DFT results

r2SCAN+rVV10 run on a shorted capacitor of tetragonal (P4mm) PbTiO3 (001) between Cu(001) electrodes, 17 cation planes thick, ending in TiO2, fcc Cu strained to fit the film, abrupt single-domain model, at the interface that the polarization points toward (remark: not checked against measurements; the electrode is strained by up to 8.7%) finished: interfacial O–Cu contact density (O in the film, Cu in the electrode) = 13.3 per nm², d_min(O_film–Cu_electrode) = 2.03 Å, ⟨d⟩ of O(film)–Cu(electrode) contacts = 2.03 Å, interfacial Ti–Cu contact density (Ti in the film, Cu in the electrode) = 33.2 per nm², d_min(Ti_film–Cu_electrode) = 2.78 Å, ⟨d⟩ of Ti(film)–Cu(electrode) contacts = 2.92 Å